Crystal & Space group & Functional & Formation energy [eV per atom] & experiment \\
\hline
Lu2O2S & P-3m1 & r2SCAN & -3.44 & - \\
Cs2Rb2BaSrTh2O8 & C2/m & r2SCAN & -2.77 & - \\
CuIn11W12O48 & Cm & r2SCAN+U & -2.04 & - \\
Zr5In2C3H2 & P3m1 & r2SCAN & -0.83 & - \\
Be13C5N2 & Cm & r2SCAN & -0.47 & - \\
AgZnTe2 & I-42d & r2SCAN & -0.23 & - \\
3R-NbS2 & - & vdW-DF-cx & -1.14 & NbS2 (phase not stated): formation enthalpy = -356 kJ/mol (298.15 K) \\
BaAlF5 & P21/c & r2SCAN & -4.07 & - \\
ZnBe3Te4 & I-42m & r2SCAN+rVV10 & -0.47 & - \\
Ta2VC3 & C2/m & r2SCAN & -0.62 & - \\
Fe6GeB2 & Immm & r2SCAN & -0.09 & - \\
CsRbAg & R3m & r2SCAN+rVV10 & 0.17 & - \\
KCu5S3 & C2/c & r2SCAN & -0.44 & - \\
Sc2B2Bi & P-6m2 & r2SCAN & -0.69 & - \\
LaYTeO6 & P212121 & r2SCAN & -2.74 & - \\
AgNi4O8 & I4/m & r2SCAN & -0.89 & - \\
Sr3IrO6 & Pa-3 & r2SCAN+rVV10 & -2.26 & - \\
LuNi3 & Pm-3m & r2SCAN & -0.27 & - \\
Fe7Al & I4/mmm & r2SCAN & -0.10 & - \\
Lu2WO6 & P2/c & r2SCAN+U & -3.28 & - \\
Lu2Te3 & Fddd & r2SCAN & -1.56 & - \\
Ti3Ta13Hg4 & Pmm2 & PBEsol & -0.02 & - \\
CaSc2O4 & Pnma & r2SCAN+rVV10 & -3.76 & - \\
La3Sb2N & Pnma & r2SCAN+rVV10 & -1.54 & - \\
CsY2Zr3N6 & P-3m1 & r2SCAN+rVV10 & -1.78 & - \\
LiCu2SbS4 & I-42m & HSE06+D3 & -0.53 & - \\
MoAlSi & Pnma & r2SCAN & -0.29 & - \\
BaBeO2 & R-3c & HSEsol & -2.82 & - \\
Mg5Rh2Pt4Sn & P4/mmm & PBEsol & -0.71 & - \\
TiNiPt2 & P4/mmm & r2SCAN & -0.82 & - \\
Mg2FeMoN4 & Pc & r2SCAN & -0.69 & - \\
KNa3Nb2SbAsO12 & C2/m & r2SCAN & -2.15 & - \\